Relaxed structures from a DFT study of these cases:
- an O vacancy with 2 N in place of 2 O beside it near the interface of amorphous SiO2 on amorphous InGaZnO4 (model 2)
- an O vacancy near the interface of amorphous SiO2 on amorphous InGaZnO4 (model 2)

They can include metastable forms and reference structures, such as a clean host or a free molecule. Learned potentials proposed many of the starting structures, and made any amorphous part.

A periodic cell (Ga20In20N2O147Si35Zn20, charge +5, net moment 1 μB), relaxed in r2SCAN:
244
Lattice="11 0 0 0 11 0 0 0 26.7144" pbc="T T T"
O 4.779 3.149 0.004
O 7.038 1.428 0.056
In 8.482 5.792 0.105
O 3.583 9.003 0.121
Zn 10.86 3.473 0.579
O 7.311 3.909 0.606
Zn 5.859 0.127 0.749
O 6.781 6.895 0.749
O 9.668 10.46 0.773
O 6.735 9.439 0.879
Ga 2.599 10.425 1.025
Zn 2.771 7.481 1.193
O 9.805 7.742 1.21
Zn 2.561 2.463 1.672
O 4.044 6.156 1.705
O 4.26 0.06 1.758
O 1.529 9.121 1.824
O 9.895 2.429 2.046
O 1.252 4.015 1.973
Zn 10.599 0.566 2.094
O 1.601 0.811 2.114
O 9.201 5.302 2.106
In 8.506 9.147 2.104
Zn 10.844 6.547 2.268
In 8.089 3.423 2.569
In 5.83 6.556 2.576
O 1.596 6.742 2.973
O 3.618 3.17 3.089
In 2.943 5.128 3.161
O 7.561 7.608 3.421
Ga 4.724 10.232 3.389
O 9.178 10.72 3.399
O 6.821 2.016 3.454
In 0.198 3.366 3.613
Ga 1.808 8.501 3.601
O 6.963 5.017 3.717
O 3.725 8.708 3.705
O 6.529 10.197 3.741
Ga 8.646 5.998 3.809
Zn 2.077 0.567 3.98
Zn 4.993 2.288 3.999
Ga 7.664 0.599 4.254
O 9.388 3.961 4.391
O 4.648 6.155 4.42
O 10.182 6.785 4.393
O 3.984 0.53 4.518
O 1.046 9.893 4.616
O 0.669 1.704 4.745
Zn 7.036 8.653 5.025
O 1.801 4.55 5.143
Zn 10.115 10.533 5.142
Ga 5.981 5.119 5.372
Ga 3.943 7.625 5.423
O 2.021 7.705 5.524
O 8.822 1.071 5.667
O 4.875 3.592 5.728
In 0.508 6.251 5.903
O 5.295 8.869 5.971
O 8.605 9.328 5.967
Ga 3.055 3.626 6.201
In 9.297 3.009 6.261
O 6.97 6.463 6.288
O 6.338 0.853 6.465
Ga 1.057 1.362 6.527
Ga 1.29 9.313 6.487
In 4.484 10.93 6.534
O 7.421 3.947 6.582
O 2.835 1.794 6.668
O 10.039 5.057 6.941
O 0.19 10.816 6.921
O 4.224 6.534 6.984
Zn 6.042 2.639 7.103
Zn 7.99 0.196 7.327
Ga 8.228 5.484 7.341
O 2.907 9.708 7.256
O 0.039 8.171 7.449
O 0.063 2.603 7.477
Zn 5.825 7.581 7.492
Ga 9.209 8.575 7.491
O 2.87 4.042 8.025
Zn 0.662 4.348 8.145
O 1.375 6.126 8.126
Ga 3.251 5.942 8.387
O 8.499 7.084 8.367
O 8.805 1.784 8.518
O 4.44 0.538 8.648
O 8.511 9.832 8.693
Zn 3.06 2.108 8.822
O 6.06 3.069 9.032
O 5.622 8.671 9.008
Ga 10.597 1.644 9.175
O 8.494 4.599 9.191
Ga 0.933 7.649 9.238
In 3.697 9.55 9.191
O 1.411 1.3 9.467
Ga 7.819 2.931 9.571
O 2.845 7.621 9.597
O 4.514 5.754 9.761
Ga 9.117 6.16 9.876
Zn 9.996 9.884 9.904
N 0.01 3.591 10.017
O 0.816 9.384 9.95
Ga 5.026 4.095 10.246
In 5.232 1.044 10.545
O 10.731 6.81 10.454
In 7.056 8.655 10.466
O 3.935 2.665 10.623
O 10.233 0.676 10.8
In 1.48 0.015 11.128
N 0.19 3.77 11.148
O 3.575 10.615 11.066
O 7.446 2.099 11.197
O 8.083 6.768 11.23
Ga 3.844 7.007 11.175
O 8.884 9.263 11.447
O 6.359 10.517 11.404
O 5.546 7.749 11.831
In 8.366 0.289 11.869
O 5.809 4.503 11.9
O 3.009 5.577 12.056
Ga 1.336 4.849 12.324
In 9.881 7.593 12.413
O 3.008 8.265 12.358
In 4.598 9.555 12.708
Zn 6.998 3.082 12.821
In 6.829 6.173 12.817
O 2.156 3.447 13.172
O 0.329 6.053 13.243
O 1.431 0.284 13.255
In 4.146 4.227 13.324
O 0.249 8.916 13.342
Zn 1.756 7.451 13.474
O 8.046 4.508 13.602
O 5.341 2.52 13.675
O 8.311 0.575 13.848
O 8.429 7.184 13.877
O 10.208 3.142 14.014
O 4.906 10.902 14.134
In 0.933 2.118 14.226
O 5.19 5.978 14.197
Si 0.767 10.127 14.262
Si 4.936 1.348 14.77
Si 9.024 3.907 14.766
O 10.663 0.11 14.994
Si 9.009 10.901 15.123
O 3.385 1.837 15.175
O 6.443 8.08 15.184
O 3.914 8.157 15.21
Si 8.055 7.917 15.283
O 8.845 9.305 15.265
Zn 0.709 5.298 15.365
O 1.675 6.943 15.419
Si 5.15 7.125 15.379
O 1.778 9.576 15.394
O 8.032 3.039 15.683
O 1.421 3.49 15.796
O 9.781 5.019 15.825
O 5.936 1.482 16.045
Si 2.483 8.228 16.016
O 3.941 4.213 16.139
Si 2.897 2.972 16.255
O 8.444 0.571 16.456
Si 7.434 1.824 16.587
O 8.392 7.045 16.593
O 5.104 6.437 16.824
Si 9.233 5.819 17.225
Si 4.654 5.002 17.408
O 2.856 2.247 17.649
O 2.693 8.237 17.582
O 5.909 4.19 17.918
O 7.514 2.261 18.131
O 8.401 4.79 18.09
O 10.463 6.367 18.106
O 0.594 1.024 18.451
O 3.58 5.105 18.587
Si 7.279 3.77 18.654
Si 1.836 2.021 18.87
Si 2.606 8.243 19.215
O 1.219 3.438 19.309
O 9.821 9.983 19.268
Si 10.753 0.274 19.635
O 1.125 7.73 19.589
Si 10.834 6.774 19.677
O 2.989 9.726 19.683
O 2.795 1.368 19.988
O 3.642 7.262 19.952
Si 3.751 5.666 20.124
O 7.246 3.843 20.244
O 9.786 1.33 20.416
O 9.667 7.636 20.393
O 0.07 5.416 20.532
Si 9.225 9.178 20.59
Si 2.494 10.92 20.647
Si 1.174 4.238 20.717
O 5.191 5.358 20.732
O 0.891 10.809 20.709
O 7.633 9.211 20.935
O 2.595 4.967 21.003
Si 6.357 4.497 21.429
O 9.748 10.132 21.849
Si 9.299 0.739 21.856
O 0.917 3.103 21.855
O 7.684 0.669 22.008
O 3.137 10.902 22.101
Si 7.157 10.119 22.221
O 5.696 3.282 22.263
O 5.561 9.982 22.283
O 7.247 5.452 22.35
O 10.003 1.628 23.009
Si 4.38 10.72 23.084
Si 0.443 2.355 23.2
O 8.765 7.406 23.348
O 9.585 4.982 23.471
Si 8.221 5.884 23.556
O 4.983 1.105 23.662
Si 5.3 2.679 23.677
O 7.758 9.749 23.701
O 1.368 1.256 24.009
O 3.921 3.376 24.233
O 0.922 6.016 24.301
Si 8.825 8.693 24.32
O 0.473 3.484 24.351
O 3.851 9.876 24.354
Si 10.765 4.904 24.538
O 10.277 9.223 24.74
O 6.481 2.991 24.77
O 3.227 7.294 24.796
O 7.566 5.686 24.998
Si 4.018 8.611 25.315
Si 2.066 6.337 25.39
O 5.593 8.252 25.399
Si 1.214 1.238 25.625
Si 3.464 3.512 25.757
O 8.183 8.244 25.785
O 2.731 4.934 25.983
O 10.285 4.906 26.12
O 10.777 1.757 26.228
O 1.534 10.768 26.243
O 2.391 2.314 26.292
Si 6.404 2.942 26.381
Zn 8.986 0.96 26.513
Si 6.741 8.207 26.495
O 1.342 7.138 26.612
In 0.028 8.94 26.62

A periodic cell (Ga20In20N2O147Si35Zn20, charge +6), relaxed in r2SCAN:
244
Lattice="11 0 0 0 11 0 0 0 26.7144" pbc="T T T"
O 6.903 1.345 0.04
O 4.683 3.105 0.007
In 10.898 9.037 0.04
O 1.231 7.01 0.139
O 3.575 9.152 0.153
Zn 10.764 3.446 0.504
O 7.233 3.806 0.609
O 6.644 6.816 0.705
Zn 5.721 0.059 0.768
O 9.525 10.561 0.758
O 6.646 9.4 0.855
Ga 2.522 10.527 1.111
Zn 2.788 7.699 1.211
Zn 2.489 2.543 1.633
O 9.902 7.979 1.568
Zn 0.017 6.363 1.716
O 4.173 0.116 1.85
O 3.828 6.261 1.758
O 1.134 4.147 1.918
O 1.551 9.136 1.931
O 9.81 2.48 1.954
O 9.18 5.404 1.975
Zn 10.456 0.624 2.111
In 8.383 9.33 2.138
O 1.482 0.891 2.167
In 5.667 6.661 2.551
In 8.059 3.488 2.653
O 3.538 3.256 3.015
In 2.834 5.202 3.252
O 7.391 7.795 3.289
O 1.146 6.684 3.38
O 9.075 10.867 3.416
O 6.749 2.11 3.499
In 0.169 3.274 3.518
Ga 8.553 6.322 3.466
Ga 4.657 10.264 3.491
O 6.942 5.169 3.562
Ga 1.674 8.521 3.728
O 3.608 8.748 3.743
O 6.474 10.279 3.77
Zn 2.034 0.594 4.025
Zn 4.897 2.366 3.954
O 9.433 3.885 4.34
Ga 7.52 0.718 4.415
O 4.562 6.227 4.398
O 3.917 0.6 4.556
O 0.653 1.733 4.798
O 0.91 9.958 4.787
O 9.482 6.749 4.984
Zn 6.989 8.694 5.082
Zn 10.048 10.635 5.12
O 1.936 4.569 5.189
Ga 5.997 5.219 5.257
In 0.526 6.205 5.548
Ga 3.897 7.705 5.483
O 4.967 3.662 5.63
O 1.966 7.781 5.614
O 8.858 1.142 5.686
O 6.831 6.744 6.02
O 5.204 9.013 5.978
O 8.581 9.458 6.041
In 9.349 3.069 6.291
Ga 3.209 3.743 6.305
O 6.386 0.973 6.38
O 7.541 4.251 6.364
Ga 8.511 5.908 6.462
In 4.487 0.077 6.597
Ga 1.144 1.558 6.561
O 2.915 1.9 6.696
Ga 1.249 9.42 6.655
O 10.217 5.072 6.772
Zn 6.224 2.838 7.011
O 4.161 6.611 7.012
O 0.25 0.074 7.254
O 2.888 9.854 7.313
Zn 7.998 0.179 7.351
Zn 5.791 7.614 7.497
O 0.083 8.227 7.534
Ga 9.237 8.582 7.508
O 0.127 2.718 7.595
O 3.394 4.057 8.103
O 8.522 6.94 8.06
O 8.883 1.692 8.411
Zn 0.173 4.503 8.386
O 1.418 5.915 8.535
Ga 3.313 5.925 8.485
O 4.521 0.625 8.708
O 8.534 9.736 8.776
Ga 10.74 1.226 8.874
Zn 3.14 2.222 8.93
O 6.431 3.37 8.88
O 5.656 8.761 8.973
In 3.727 9.601 9.223
Ga 1.014 7.622 9.283
O 9.311 4.335 9.394
Ga 8.095 2.921 9.537
O 1.482 1.483 9.613
O 2.933 7.65 9.607
Ga 9.043 6.116 9.651
O 4.71 5.866 9.764
O 0.956 9.406 9.937
Zn 10.068 9.653 9.986
Ga 5.277 4.178 10.085
O 10.534 7.045 10.284
In 7.048 8.637 10.469
O 10.28 0.549 10.643
In 5.321 1.033 10.64
O 4.198 2.773 10.66
O 7.979 6.693 11.003
In 1.526 0.046 11.134
O 7.485 2.023 11.077
O 3.632 10.631 11.125
Ga 3.917 6.994 11.183
N 0.144 3.595 11.285
O 8.874 9.208 11.5
O 6.4 10.475 11.466
N 10.244 3.041 11.58
In 8.429 0.244 11.791
O 6.024 4.421 11.805
O 3.128 5.443 11.908
O 5.587 7.74 11.864
In 9.898 7.527 12.302
Ga 1.498 4.817 12.381
O 3.045 8.182 12.394
In 6.885 6.107 12.744
Zn 7.167 2.99 12.781
In 4.631 9.496 12.752
O 0.369 6.062 12.942
In 4.274 3.993 13.005
O 2.219 3.336 13.129
O 1.467 0.224 13.272
O 0.247 8.858 13.324
O 5.452 2.327 13.538
O 8.201 4.442 13.534
Zn 1.715 7.418 13.466
O 8.47 0.71 13.751
O 8.481 7.106 13.775
O 10.358 3.118 14.125
O 5.231 5.784 14.1
O 4.975 10.77 14.239
In 1.044 2.032 14.296
Si 0.798 10.043 14.253
Si 5.028 1.265 14.745
Si 9.121 3.892 14.767
O 10.709 0.013 15.017
O 6.436 7.939 15.018
O 8.725 9.338 15.048
Si 9.042 10.915 15.029
O 3.479 1.786 15.143
Si 8.053 7.894 15.141
O 3.908 7.917 15.174
Si 5.189 6.928 15.278
O 1.838 9.454 15.346
O 1.596 6.845 15.427
O 8.082 3.055 15.66
Zn 0.832 5.17 15.807
O 1.519 3.374 15.875
O 9.833 5.013 15.853
O 6.004 1.501 16.021
Si 2.503 8.093 15.992
O 4.004 4.132 16.18
Si 3.02 2.867 16.287
O 8.489 0.56 16.38
O 8.455 7.106 16.49
Si 7.509 1.827 16.557
O 5.282 6.294 16.752
Si 9.2 5.858 17.188
Si 4.708 4.943 17.416
O 2.737 8.12 17.555
O 2.931 2.101 17.661
O 5.849 4.045 18.035
O 8.286 4.88 18.035
O 7.636 2.266 18.098
O 10.444 6.343 18.096
O 0.596 0.984 18.456
O 3.578 5.181 18.529
Si 7.302 3.745 18.652
Si 1.861 1.961 18.86
Si 2.614 8.209 19.182
O 1.269 3.407 19.257
O 9.786 9.951 19.295
O 1.124 7.708 19.544
Si 10.744 0.233 19.633
O 2.975 9.716 19.588
Si 10.838 6.753 19.666
O 2.769 1.335 20.034
O 3.63 7.267 19.997
Si 3.763 5.667 20.089
O 7.307 3.792 20.247
O 9.794 1.297 20.427
O 9.691 7.605 20.424
O 0.102 5.381 20.493
O 5.219 5.332 20.638
Si 9.231 9.145 20.633
Si 2.478 10.854 20.617
Si 1.208 4.204 20.671
O 0.879 10.727 20.691
O 2.629 4.926 20.966
O 7.646 9.156 21.017
Si 6.381 4.502 21.371
O 0.93 3.083 21.823
Si 9.304 0.719 21.869
O 9.755 10.113 21.888
O 7.691 0.634 22.053
O 3.125 10.767 22.066
O 7.275 5.526 22.213
O 5.704 3.351 22.281
Si 7.175 10.086 22.286
O 5.581 9.938 22.358
O 9.998 1.641 23.006
Si 4.359 10.699 23.065
Si 0.439 2.368 23.178
O 9.544 4.978 23.443
O 8.781 7.406 23.372
Si 8.187 5.895 23.473
O 4.908 1.131 23.568
Si 5.25 2.695 23.649
O 7.767 9.736 23.786
O 1.345 1.26 24.01
O 3.864 3.38 24.223
O 0.474 3.528 24.312
O 0.833 6.079 24.425
Si 8.819 8.657 24.384
O 3.811 9.911 24.37
Si 10.709 4.916 24.522
O 6.407 2.948 24.785
O 10.265 9.178 24.835
O 7.413 5.652 24.853
O 3.071 7.367 24.997
O 5.523 8.238 25.401
Si 3.964 8.671 25.355
Si 1.971 6.319 25.536
Si 1.13 1.225 25.614
Si 3.392 3.487 25.741
O 8.161 8.137 25.838
O 2.673 4.908 26.013
O 10.675 1.763 26.143
O 10.162 4.898 26.091
O 2.299 2.308 26.292
O 1.427 10.782 26.32
Zn 8.859 1.012 26.444
Si 6.296 2.855 26.389
Si 6.682 8.161 26.491
In 8.232 5.598 26.69

A periodic cell (Ga20In20N2O147Si35Zn20, charge +4), relaxed in r2SCAN:
244
Lattice="11 0 0 0 11 0 0 0 26.7144" pbc="T T T"
O 4.799 3.145 0.001
O 7.053 1.422 0.07
In 8.494 5.794 0.118
O 3.585 8.998 0.13
Zn 10.851 3.473 0.611
O 7.327 3.903 0.603
Zn 5.878 0.131 0.789
O 6.783 6.891 0.752
O 9.686 10.45 0.798
O 6.757 9.441 0.886
Ga 2.603 10.427 1.042
Zn 2.78 7.467 1.203
O 9.805 7.722 1.224
Zn 2.542 2.461 1.687
O 4.058 6.139 1.699
O 4.264 0.053 1.767
O 1.51 9.124 1.81
O 1.23 4.007 2.004
Zn 10.607 0.553 2.141
O 1.604 0.807 2.139
O 9.882 2.413 2.056
O 9.196 5.28 2.116
In 8.514 9.136 2.131
Zn 10.841 6.526 2.298
In 8.079 3.41 2.583
In 5.836 6.545 2.583
O 1.617 6.745 2.938
O 3.643 3.181 3.05
In 2.95 5.124 3.174
O 6.803 1.994 3.435
O 7.573 7.589 3.432
Ga 4.718 10.231 3.406
O 9.169 10.722 3.413
Ga 1.797 8.498 3.593
In 0.186 3.361 3.656
O 6.955 5.007 3.727
O 3.715 8.706 3.683
O 6.527 10.184 3.739
Ga 8.65 5.969 3.832
Zn 2.06 0.579 4.027
Zn 4.982 2.295 4.016
Ga 7.645 0.594 4.271
O 9.362 3.949 4.419
O 4.641 6.159 4.411
O 10.215 6.731 4.38
O 3.978 0.535 4.52
O 1.036 9.89 4.595
O 0.632 1.691 4.776
Zn 7.027 8.636 5.039
O 1.806 4.543 5.139
Zn 10.1 10.551 5.159
Ga 5.957 5.114 5.382
Ga 3.93 7.636 5.413
O 2.008 7.703 5.498
O 8.79 1.077 5.68
O 4.858 3.576 5.698
In 0.526 6.224 5.931
O 8.616 9.294 5.946
O 5.276 8.887 5.953
Ga 3.04 3.622 6.236
In 9.252 3.017 6.308
O 6.933 6.489 6.282
O 6.314 0.869 6.48
Ga 1.273 9.315 6.467
In 4.453 10.954 6.545
Ga 1.004 1.391 6.597
O 2.792 1.793 6.65
O 7.363 3.966 6.597
O 0.166 10.802 6.897
O 9.954 5.123 6.957
O 4.21 6.547 6.96
Zn 5.987 2.653 7.141
O 2.894 9.692 7.232
Zn 7.971 0.232 7.36
Ga 8.145 5.515 7.368
O 0.036 8.148 7.436
O 0.035 2.687 7.482
Zn 5.777 7.612 7.498
Ga 9.201 8.571 7.488
O 3.107 4.021 8.046
O 1.389 6.065 8.072
Zn 0.291 4.51 8.363
Ga 3.275 5.901 8.372
O 8.454 7.114 8.401
O 8.785 1.797 8.518
O 4.388 0.559 8.636
O 8.506 9.841 8.678
Zn 3.011 2.152 8.851
O 5.588 8.713 9.005
O 6.038 2.997 9.093
O 8.397 4.626 9.185
Ga 0.945 7.627 9.199
In 3.639 9.571 9.186
Ga 10.588 1.759 9.275
O 1.397 1.216 9.368
O 2.848 7.595 9.547
Ga 7.816 2.928 9.599
O 4.603 5.792 9.715
Ga 9.115 6.146 9.881
O 0.832 9.36 9.926
Zn 10.014 9.892 9.871
N 10.958 3.539 10.049
Ga 4.997 4.114 10.253
O 10.749 6.782 10.403
In 7.072 8.678 10.423
In 5.213 1.074 10.511
O 3.907 2.69 10.671
O 10.243 0.638 10.815
In 1.45 0.031 11.102
Ga 3.89 7.025 11.123
O 3.555 10.643 11.051
O 7.513 2.131 11.244
N 0.365 3.529 11.202
O 8.122 6.764 11.254
O 8.886 9.261 11.416
O 6.363 10.554 11.353
O 5.585 7.779 11.806
In 8.378 0.29 11.88
O 5.809 4.54 11.898
O 3.043 5.598 11.958
Ga 1.33 4.886 12.141
O 3.047 8.277 12.312
In 9.886 7.597 12.406
In 4.616 9.588 12.661
Zn 6.985 3.125 12.818
In 6.837 6.207 12.819
O 1.428 0.324 13.237
O 0.347 6.086 13.171
O 2.145 3.695 13.336
In 4.143 4.308 13.333
O 0.265 8.954 13.283
Zn 1.772 7.464 13.401
O 8.021 4.545 13.637
O 5.333 2.583 13.688
O 8.249 0.457 13.868
O 8.42 7.233 13.888
O 10.153 3.117 13.989
In 0.936 2.193 14.106
O 4.919 10.946 14.074
O 5.193 6.035 14.202
Si 0.756 10.157 14.233
Si 4.93 1.378 14.742
Si 9.015 3.913 14.768
O 10.639 0.107 14.967
Si 9.003 10.865 15.148
O 3.375 1.829 15.152
Zn 0.763 5.248 15.19
O 3.918 8.222 15.202
O 1.704 6.933 15.347
Si 8.061 7.904 15.326
O 6.452 8.099 15.259
Si 5.135 7.171 15.392
O 8.881 9.273 15.387
O 1.754 9.584 15.367
O 8.028 3.048 15.697
O 1.369 3.437 15.824
O 9.822 5.009 15.8
O 5.928 1.479 16.025
Si 2.464 8.233 15.969
O 3.916 4.195 16.137
Si 2.865 2.949 16.236
O 8.443 0.578 16.464
Si 7.421 1.821 16.576
O 8.378 6.973 16.604
O 4.995 6.466 16.823
Si 9.283 5.78 17.211
Si 4.647 4.996 17.383
O 2.629 8.231 17.546
O 2.867 2.221 17.636
O 5.987 4.285 17.832
O 7.463 2.253 18.126
O 8.504 4.721 18.101
O 10.486 6.376 18.101
O 0.605 1.005 18.454
Si 7.298 3.78 18.622
O 3.625 5.016 18.612
Si 1.852 2.003 18.858
Si 2.599 8.227 19.176
O 1.238 3.416 19.313
O 9.829 9.967 19.277
Si 10.768 0.257 19.636
O 1.133 7.721 19.613
Si 10.842 6.761 19.673
O 3.001 9.703 19.658
O 3.651 7.236 19.878
O 2.808 1.345 19.98
Si 3.762 5.649 20.117
O 7.217 3.863 20.212
O 9.805 1.312 20.423
O 9.677 7.618 20.402
O 0.073 5.397 20.523
Si 9.24 9.161 20.6
Si 2.51 10.893 20.63
Si 1.184 4.226 20.713
O 0.908 10.782 20.705
O 5.187 5.385 20.78
O 2.595 4.973 21.002
O 7.649 9.197 20.952
Si 6.364 4.502 21.428
Si 9.32 0.724 21.864
O 0.933 3.096 21.859
O 9.767 10.117 21.858
O 7.705 0.655 22.018
O 3.158 10.865 22.083
Si 7.18 10.106 22.238
O 5.716 3.28 22.264
O 7.277 5.438 22.348
O 5.585 9.965 22.305
O 10.024 1.617 23.012
Si 4.391 10.707 23.083
Si 0.461 2.35 23.206
O 8.78 7.397 23.358
O 9.607 4.975 23.477
O 4.982 1.103 23.643
Si 8.24 5.872 23.562
Si 5.313 2.673 23.676
O 7.787 9.741 23.716
O 1.386 1.254 24.019
O 3.938 3.374 24.237
O 0.941 6.006 24.304
Si 8.847 8.679 24.338
O 0.489 3.478 24.356
O 3.857 9.876 24.36
Si 10.782 4.898 24.55
O 6.498 2.968 24.769
O 3.244 7.293 24.798
O 10.301 9.194 24.764
O 7.584 5.67 25.003
Si 4.027 8.613 25.327
Si 2.084 6.335 25.393
O 5.604 8.264 25.409
Si 1.227 1.244 25.637
Si 3.483 3.509 25.764
O 8.193 8.228 25.794
O 2.753 4.934 25.983
O 10.297 4.901 26.128
O 10.79 1.763 26.238
O 2.404 2.32 26.299
O 1.552 10.778 26.252
Si 6.422 2.933 26.383
Si 6.752 8.209 26.507
Zn 9.008 0.969 26.571
O 1.357 7.132 26.611
In 0.044 8.931 26.654

A periodic cell (Ga20In20N2O147Si35Zn20, charge +5, net moment 1 μB), relaxed in r2SCAN:
244
Lattice="11 0 0 0 11 0 0 0 26.7144" pbc="T T T"
O 4.733 3.119 0.044
In 8.272 5.631 0.031
O 6.955 1.366 0.087
O 1.276 7.006 0.144
In 10.945 9.072 0.058
O 3.618 9.182 0.12
Zn 10.784 3.471 0.605
O 7.28 3.824 0.649
O 6.654 6.828 0.717
Zn 5.773 0.066 0.789
O 9.579 10.588 0.832
O 6.698 9.41 0.88
Ga 2.558 10.546 1.101
Zn 2.86 7.701 1.177
O 9.915 7.982 1.527
Zn 2.48 2.553 1.708
Zn 0.039 6.4 1.74
O 4.208 0.134 1.839
O 3.887 6.266 1.758
O 1.593 9.129 1.855
O 1.153 4.139 1.986
O 9.853 2.505 2.063
O 9.207 5.417 2.054
Zn 10.492 0.651 2.213
O 1.522 0.884 2.176
In 8.435 9.332 2.19
In 5.724 6.637 2.58
In 8.093 3.489 2.725
O 3.556 3.296 3.064
In 2.829 5.245 3.247
O 1.201 6.701 3.334
O 7.468 7.765 3.326
O 6.763 2.115 3.546
Ga 4.681 10.276 3.473
O 9.104 10.874 3.501
O 6.962 5.154 3.64
Ga 8.604 6.27 3.603
In 0.21 3.377 3.676
Ga 1.721 8.494 3.65
O 3.671 8.733 3.696
O 6.498 10.285 3.761
Zn 2.028 0.579 4.048
Zn 4.912 2.379 3.971
O 9.424 3.929 4.448
O 4.584 6.212 4.397
Ga 7.527 0.722 4.484
O 3.935 0.605 4.551
O 0.981 9.916 4.633
O 0.703 1.759 4.859
O 9.545 6.713 5.122
Zn 7.008 8.704 5.065
O 1.847 4.566 5.183
Zn 10.095 10.694 5.204
Ga 5.979 5.225 5.337
Ga 3.943 7.703 5.452
O 2.036 7.78 5.584
O 4.906 3.667 5.707
O 8.849 1.214 5.757
In 0.567 6.268 5.87
O 6.886 6.752 6.026
O 5.225 9.006 5.976
O 8.526 9.5 6.048
Ga 3.111 3.676 6.272
O 6.388 0.95 6.361
In 9.348 3.106 6.427
O 7.49 4.259 6.462
Ga 1.273 9.381 6.529
In 4.487 0.046 6.573
Ga 8.526 5.886 6.574
Ga 1.091 1.427 6.659
O 2.88 1.845 6.749
Zn 6.196 2.796 7.012
O 10.21 5.019 7.003
O 4.288 6.561 6.96
O 0.183 10.883 6.959
O 2.88 9.825 7.293
Zn 8.028 0.215 7.382
O 0.026 8.215 7.424
Zn 5.871 7.631 7.477
Ga 9.202 8.608 7.486
O 0.131 2.647 7.676
O 1.454 6.195 8.043
O 2.954 4.095 8.078
O 8.512 6.975 8.133
Zn 0.742 4.416 8.274
Ga 3.317 6.003 8.386
O 8.838 1.704 8.553
O 4.552 0.552 8.672
O 8.484 9.752 8.77
Zn 3.102 2.108 8.893
O 6.217 3.221 8.916
O 5.638 8.669 9.007
Ga 0.952 7.646 9.189
In 3.733 9.568 9.188
Ga 10.633 1.615 9.285
O 1.47 1.232 9.513
O 9.004 4.293 9.533
Ga 7.894 2.904 9.613
O 2.885 7.625 9.585
Ga 9.073 6.055 9.676
O 4.58 5.785 9.754
O 0.848 9.355 9.925
Zn 10.011 9.793 9.941
Ga 5.134 4.116 10.149
O 10.659 6.842 10.301
N 0.716 4.108 10.43
In 7.075 8.611 10.465
In 5.294 1.01 10.612
O 4.059 2.685 10.582
N 10.998 3.208 10.643
O 10.25 0.561 10.835
O 8.047 6.713 11.053
O 3.63 10.61 11.074
In 1.523 10.922 11.144
O 7.367 1.969 11.158
Ga 3.897 7.011 11.161
O 8.894 9.195 11.485
O 6.371 10.429 11.46
O 5.887 4.434 11.834
O 5.576 7.706 11.846
In 8.378 0.209 11.884
Ga 1.434 4.81 12.147
O 3.094 5.595 12.084
In 9.917 7.495 12.29
O 3.021 8.278 12.31
In 6.871 6.106 12.732
In 4.646 9.508 12.723
Zn 7.043 3.008 12.788
O 2.174 3.354 12.977
O 0.376 5.961 13.095
In 4.189 4.13 13.203
O 1.449 0.209 13.25
O 0.265 8.835 13.303
Zn 1.787 7.393 13.398
O 5.363 2.418 13.595
O 8.042 4.433 13.598
O 8.321 0.585 13.848
O 8.481 7.094 13.78
O 10.234 3.111 13.942
In 0.959 2.079 14.102
O 5.233 5.854 14.14
Si 0.769 10.042 14.241
O 4.929 10.821 14.184
Si 4.962 1.296 14.747
Si 9.05 3.839 14.734
O 10.662 0.021 14.968
O 3.413 1.807 15.119
O 6.462 7.974 15.071
Si 9.01 10.841 15.093
Zn 0.691 5.24 15.185
Si 8.075 7.835 15.176
O 3.93 8.035 15.156
O 8.819 9.245 15.157
O 1.662 6.875 15.336
Si 5.179 7.009 15.306
O 1.8 9.497 15.361
O 1.444 3.463 15.646
O 8.11 2.949 15.678
O 9.803 4.957 15.791
O 5.957 1.473 16.02
Si 2.495 8.133 15.953
O 3.941 4.169 16.117
Si 2.889 2.94 16.179
O 8.434 0.468 16.447
O 8.419 6.992 16.504
Si 7.465 1.754 16.57
O 5.169 6.354 16.772
Si 9.233 5.769 17.178
Si 4.666 4.944 17.375
O 2.705 8.128 17.524
O 2.761 2.215 17.567
O 5.884 4.091 17.913
O 8.366 4.753 18.034
O 7.546 2.202 18.113
O 10.418 6.331 18.111
O 0.527 1.003 18.44
Si 7.277 3.71 18.621
O 3.59 5.088 18.55
Si 1.786 1.993 18.818
Si 2.599 8.193 19.152
O 1.192 3.406 19.299
O 9.778 9.96 19.311
O 1.116 7.697 19.538
Si 10.725 0.248 19.642
O 2.972 9.69 19.591
Si 10.825 6.745 19.664
O 2.774 1.331 19.909
O 3.629 7.236 19.934
Si 3.756 5.639 20.086
O 7.237 3.784 20.216
O 9.692 7.611 20.433
O 9.785 1.303 20.459
O 0.08 5.396 20.532
Si 9.239 9.146 20.647
Si 2.493 10.88 20.567
Si 1.179 4.213 20.701
O 5.196 5.333 20.699
O 0.892 10.763 20.677
O 2.609 4.928 20.971
O 7.656 9.161 21.032
Si 6.371 4.484 21.39
Si 9.317 0.715 21.902
O 0.93 3.096 21.864
O 9.775 10.11 21.902
O 3.17 10.871 22.008
O 7.705 0.631 22.088
O 7.3 5.473 22.243
O 5.718 3.319 22.306
O 5.59 9.946 22.348
Si 7.185 10.082 22.304
O 10.013 1.634 23.04
Si 4.365 10.71 23.046
Si 0.448 2.373 23.217
O 8.786 7.388 23.39
O 9.57 4.97 23.488
Si 8.202 5.871 23.507
O 4.935 1.109 23.624
Si 5.281 2.676 23.689
O 7.777 9.715 23.796
O 1.361 1.272 24.045
O 3.901 3.367 24.263
O 3.781 9.859 24.293
O 0.485 3.521 24.359
O 0.868 6.064 24.445
Si 8.836 8.644 24.4
Si 10.731 4.915 24.572
O 6.444 2.938 24.816
O 7.446 5.634 24.897
O 10.278 9.175 24.853
O 3.128 7.339 25.009
Si 3.995 8.673 25.332
O 5.566 8.281 25.399
Si 2.01 6.31 25.553
Si 1.156 1.258 25.653
Si 3.435 3.483 25.785
O 8.182 8.127 25.852
O 2.71 4.902 26.04
O 10.192 4.908 26.145
O 10.712 1.8 26.21
O 2.342 2.311 26.332
O 1.453 10.799 26.319
Si 6.345 2.873 26.425
Zn 8.909 1.046 26.536
Si 6.708 8.178 26.51
